amorphous Si3N4 slab terminated by NH2 (4.3 nm⁻²) and NH (4.3 nm⁻²), O atom (in CO2; bonded to C; accepting 2 H bonds from N) of reacted CO2 (turned into CH2NO2 (with NH2 from the slab, on Si)), at a coverage of 0.86/nm² by PBEsol ΔSCF on r2SCAN+rVV10 geometries (remark: its lab check passed, but had no case like this; one small patch, and a learned potential made the glass; the surface is metastable, as it has a lower form; other products may be lower) => O 1s binding energy (referenced to the vacuum level of the adsorbate-free surface, calibrated to one measured line) 536.26 eV
amorphous Al2O3 on monolayer WSe2, mean line of the regular O atoms inside the amorphous Al2O3 in a stack by PBEsol ΔSCF on HSE06+D3(BJ) geometries (remark: one small model of the interface) => core-level O 1s binding energy (from the valence band maximum of monolayer WSe2, calibrated to one measured line) 531.20 eV
amorphous InGaZnO4 surface at a coverage of 6.9 OH per nm², surface O atom (bonded to 2 Zn, and to Si of the adsorbate; 1.1 Å below the adsorbate-free surface's top heavy atom) beside intact adsorbed SiHCl3, at a coverage of 0.86/nm² by r2SCAN ΔSCF on r2SCAN+rVV10 geometries (remark: its lab check passed, but had no case like this; one small patch, and a learned potential made the glass; the surface is metastable, as it has a lower form; at best metastable, as a reacted form is lower; a bond of the surface opens) => O 1s binding energy (referenced to the vacuum level of the adsorbate-free surface, calibrated to one measured line) 535.66 eV, O 1s binding energy shift relative to the substrate peak 1.11 eV, initial-state component of the O 1s binding energy shift with respect to the substrate line 0.33 eV, O 1s final-state shift vs. the substrate line 0.78 eV
(101)-oriented α-cristobalite SiO2 with a single-silanol surface concentration of 4.9 × 10¹⁴ cm⁻², surface O atom (bonded to H and Si, and to Ga of the adsorbate; 0.1 Å above the adsorbate-free surface's top heavy atom) beside intact adsorbed Ga(NMe2)3, at a coverage of 0.61/nm² by r2SCAN ΔSCF on r2SCAN+rVV10 geometries (remark: its lab check passed, but had no case like this; at best metastable, as a reacted form is lower) => O 1s binding energy (referenced to the vacuum level of the adsorbate-free surface, calibrated to one measured line) 539.25 eV, O 1s binding energy shift relative to the substrate peak 1.28 eV, initial-state component of the O 1s binding energy shift with respect to the substrate line 1.34 eV, O 1s final-state shift vs. the substrate line -0.06 eV
O-terminated TiN(111) (1 ML of O on the sites of the next N layer, with H on one third of the O atoms), surface O atom (bonded to 3 Ti, and to Ga of the adsorbate; level with the adsorbate-free surface's top heavy atom) beside intact adsorbed GaEt3, at a coverage of 1.08/nm² by r2SCAN ΔSCF on r2SCAN+rVV10 geometries (remark: its lab check passed, but had no case like this; an idealized termination) => Fermi-referenced O 1s XPS binding energy calibrated to a single measured peak 530.56 eV
amorphous HfO2 surface at a coverage of 6.7 OH per nm², surface O atom (bonded to H and Hf, and to Hf of the adsorbate; 0.1 Å above the adsorbate-free surface's top heavy atom) beside reacted HfCp(NMe2)3 (split into C9H17HfN2 (on O) and C2H7N (with H from the slab, with no bond to the surface)), at a coverage of 0.84/nm² by HSE06 ΔSCF on r2SCAN+rVV10 geometries (remark: its lab check passed, but had no case like this; one small patch, and a learned potential made the glass; other products may be lower) => O 1s binding energy (referenced to the vacuum level of the adsorbate-free surface, calibrated to one measured line) 536.03 eV, O 1s binding energy shift relative to the substrate peak 1.68 eV
(OH + H)/Ge(100)-(2×1) (one pair per dimer, all OH on one side of the row), surface O atom (bonded to Ge, and to Hf of the adsorbate; level with the adsorbate-free surface's top heavy atom) beside the adsorbed product of the step O-H* + Hf(NMe2)4 → O-Hf(NMe2)3* + HNMe2, at a coverage of 0.78/nm² by HSE06 ΔSCF on r2SCAN+rVV10 geometries (remark: its lab check passed, but had no case like this; the product may have lower forms) => O 1s binding energy (referenced to the vacuum level of the adsorbate-free surface, calibrated to one measured line) 534.84 eV
hydroxylated anatase TiO2 (001) facet with 4.7 singly coordinated OH groups per nm², surface O atom (bonded to H and Ti, and to Zn of the adsorbate; donating an H bond to O; 0.1 Å below the adsorbate-free surface's top heavy atom) beside the adsorbed product of the step O-H* + ZnEt2 → O-ZnEt* + C2H6, at a coverage of 0.78/nm² by PBEsol ΔSCF on r2SCAN+rVV10 geometries (remark: its lab check passed, but had no case like this; the real surface's full reconstruction is left out; the product may have lower forms) => O 1s binding energy (referenced to the vacuum level of the adsorbate-free surface, calibrated to one measured line) 536.57 eV, O 1s binding energy shift relative to the substrate peak 0.88 eV